| crystal | symmetry | case | functional | remark | result |
|---|---|---|---|---|---|
| CuFeNi4S8 | F-43m | - | MACE-MPA-0 (machine-learned potential) | - | bulk modulus 110 GPa |
| GeMg4O8Si | F-43m | cell parameters taken from Mg4SnSiO8 | DFT (r2SCAN) | - | bulk modulus 135 GPa |
| ordered Hf0.75Ti0.25B | Cmmm | at 6 gigapascals | DFT-PBEsol | - | longest distance from Hf to its first shell of neighbours 2.408 Å; change in volume -3.072 % |
| ReW3 | Pm-3n | - | DFT-PBE | - | volume 15.8 Å³/atom |
| MgSe2Te2Zn3 | Pm | - | DFT (r2SCAN) | - | mean electron mass 0.14 m_e |
| LiNaNb2O6 | R3 | - | DFT (r2SCAN) | - | mean electron mass 1.20 m_e |
| ordered Sn0.25Si0.75 | P-4m2 | uniaxial strain ε = +1.5% along [110] | GFN1-xTB (tight binding) | - | energy relative to the unstrained cell 1.131 meV/atom; uniaxial stress, positive in tension 0.993 GPa |
| Se2Zr | - | two-dimensional structure | revPBE | - | electron affinity 5.02 eV |
| CaHMgN | C2 | - | LAK | doubtful: it includes the strain energy of another functional's geometry | energy of formation -0.77 eV/atom |
| C4Sn3Zr | P-43m | uniaxial strain ε = +0.5% along [001] | DFT-PBEsol | - | energy relative to the unstrained cell 0.117 meV/atom; uniaxial stress, positive in tension 0.577 GPa |
| HfSe6Sn2 | - | two-dimensional structure | PBE+SOC | - | ionization energy 5.83 eV |
| AuAgHg2 | Pmm2 | -0.75% biaxial strain in the (001) plane | vdW-DF-cx | - | density of states at the Fermi level 0.333 states/eV per atom |
| ordered GeS1.75Se0.25 | P3m1 | - | PBE+D3(BJ) | - | energy of formation -0.31 eV/atom |
| Al3As3Bi2In3Sb | Cm | - | MACE-MPA-0 (machine-learned potential) | - | lowest optical phonon at the zone centre (negative if imaginary) 35.82 cm⁻¹ |
| Al4Co2Ti | Cm | -2.25% strain along [001], no Poisson relaxation | DFT (r2SCAN) | - | mean distance to the nearest neighbour 2.479 Å; shortest distance from Co to its first shell of neighbours 2.428 Å; longest distance from Co to its first shell of neighbours 3.115 Å |
| GeBiInTe4 | - | sheet, -1.2% uniaxial strain along a shortest lattice vector | DFT-PBE | doubtful: the cells may differ in a second way, such as a distortion that only some of them made, so their differences needn't come from the stated change | ionization energy 5.18 eV |
| AsCdHgI | R3m | +2.25% isotropic strain within the (11-20) plane | DFT-PBEsol | - | volume 34.4 Å³/atom |
| S7SeVW3 | P3m1 | +1.2% isotropic strain within the (0001) plane | PBE+D3(BJ) | - | volume 17.8 Å³/atom |
| rock-salt CaS | Fm-3m | -1.5% biaxial strain in the (001) plane | optB88-vdW | - | hole mass (harmonic mean over directions) 0.492 m_e; energy relative to the unstrained cell 5.563 meV/atom; mean in-plane stress, positive in tension -2.537 GPa |
| Cd7S2Se5 | Immm | Immm ordering, 48% unlike pairs | RPBE | - | energy of formation -0.50 eV/atom |
| Ge4PbSi3 | P3m1 | - | GFN1-xTB (tight binding) | - | density of states within about 0.2 eV of the Fermi level 0.133 states/eV per atom |
| P2S6TiV | - | two-dimensional structure, in-plane ε_xx = ε_yy = +0.8% | DFT-PBE | doubtful | density of states within about 0.2 eV of the Fermi level 0.277 states/eV per atom; spin polarisation near the Fermi level -99.73 %; largest spin moment on one atom 1.799 μB |
| CuIPZn | Pmm2 | at 1 gigapascals | DFT (r2SCAN) | - | lattice constant a 3.684 Å; lattice constant b 4.071 Å; lattice constant c 6.131 Å; density 5.180 g/cm³; mean distance to the nearest neighbour 2.365 Å |
| Al2Pd3Zn3 | Pmm2 | - | DFT-PBE | - | longest distance from Pd to its first shell of neighbours 2.873 Å |